Computed values

- (100)-oriented CaY3Zr2N6 surface in No. 12, d_slab = 21.3 Å: HSE06 near-Fermi-level density of states (DOS, window half-width ≈ 0.2 eV) 0.119 states/eV per atom
- Mn2B in No. 140, substitutional vanadium on the manganese site, 1 out of 16: r2SCAN substitutional energy -0.87 eV
- TiCoRhAl in I-4m2: MACE-MPA-0 (machine-learned potential) volume 13.5 Å³ per atom
- (11-20)-oriented LuBiO2 surface in No. 166, d_slab = 3.4 Å: HSE06 (remark: doubtful: it includes the strain energy of another functional's geometry) specific surface energy 0.87 J/m²